Computed values

compound	space group	case	theory	computed E_g (direct) [eV]
KNb₃O₈	Cmcm, #63	r2SCAN-optimized structure	DD-RSH-CAM with spin-orbit coupling	5.83